Simulation summary

YPtIn2 (Cmcm) (compare: elements) was studied in DFT-LDA, where its DFT-LDA bandgap Eg equals 0.00 eV.
Within r2SCAN meta-GGA, Al5 Ni4 Si1 (P3m1) is found to have a mean atomic volume of 13.2 Å³ per atom.
Within r2SCAN meta-GGA, double perovskite Sr₂YReO₆ is found to have a magnetic moment of 0.00 Bohr magnetons per atom.
Cl1 O4 P2 Yb1 (Pmmm) was studied in r2SCAN meta-GGA, where its mean atomic volume equals 21.1 Å³ per atom.
Mn11 O24 Si1 (Cmmm) was studied in r²SCAN+U, where its magnetic moment equals 0.00 Bohr magnetons per atom.
Within r²SCAN+rVV10 with independent particles and HSE06's gap, LiTaMoO6 (P21212) (gap: HSE06, wavelength: 589, thickness: 500) is found to have an ion-clamped dielectric constant within the independent-particle approximation (IPA) of 4.66.
Within r²SCAN+rVV10, Be1 Na2 P2 (P-42₁m) is found to have a calculated electronic band gap of 1.22 eV.
Within r2SCAN meta-GGA, HfGa2 (I41/amd) is found to have a calculated electronic band gap of 0.00 eV.